r2SCAN-D4//rev-vdW-DF2 run on solid B3S3Br3 (SMILES BrB1SB(Br)SB(Br)S1), P21/c molecular crystal with 4 formula units in the primitive unit cell (remark: the same calculation in rev-vdW-DF2 missed its lab check on differences between like compounds; melting and decomposition are ignored) finished: log10 of the vapor pressure in Pa at 25 °C = 1.6, log10 of the vapor pressure in Pa at 50 °C = 2.7, log10 of the vapor pressure in Pa at 100 °C = 4.3, log10 of the vapor pressure in Pa at 150 °C = 5.5, equilibrium sublimation temperature at p = 1 Torr = 310 K
HSE06 on r2SCAN geometries run on amorphous In-Ga oxide (In:Ga = 1:2), In atom (bonded to 5 O and 1 H; to 7 O without the defect; 2.25 Å from the defect) at interstitial H (charge -1; as H on metal; nearest metals In at 1.7 Å, In at 2.3 Å, Ga at 3.0 Å, In at 3.1 Å and Ga at 3.1 Å) (remark: such values missed their lab check, which had only other elements; a learned potential made the glass; usually not the lowest form at this charge) finished: ¹¹⁵In quadrupolar coupling constant C_Q = -270 MHz